Simulation summary

At the rVV10 level, CaI4Sr in #10 (ε_biax = +2% in the (100) plane) shows a lowest optical phonon at the zone centre (negative if imaginary) of 35.98 cm⁻¹.